formula, symmetry, functional, formation energy [eV per atom]
Ti6Ga2S, Fm-3m, PBEsol, -0.56